Simulation summary

At the r2SCAN level, a (10-10) film of Mg3Y3Zn2Al (about 13 Å thick (on the ordered crystal's own axes), with Gd for the outermost Y) shows a density of states N(E) averaged over approximately EF ± 0.2 eV of 0.630 states/eV per atom, a spin polarization P close to the Fermi level of 8.44 % and a largest local spin magnetic moment μ_spin of 7.412 μB. At the PET-OMat-S (machine-learned potential) level, Ta₅Sn (space group Cmmm) (remark: without LO-TO splitting) shows a maximum zone-center phonon frequency (no LO-TO splitting) of 201 1/cm.